Calculated properties

## Sc8InS4 [I4/m], (211) surface
r²SCAN results
γ_surf: 1.1 J/m²